Calculated properties

1. monoclinic indium gallium zinc oxide in P2/m, #10, Al(Ga)-Si(Ga), Ga and Zn ordered in rows, charge +1, atom: Al with 4 O at 1.74 to 1.80 Å, part of the defect: PBEsol ΔSCF on r²SCAN geometries (remark: such values missed their lab check, which had only other elements) core-level Al 2p binding-energy shift (relative to Al on Ga's site at charge 0) 0.06 eV
2. adatom of O on free-standing monolayer ZrNCl (β): HSE06 (remark: a charge is only barely stable) most stable charge with Fermi level in mid gap 0.00 e, highest stable charge 0.00 e, lowest stable charge -2 e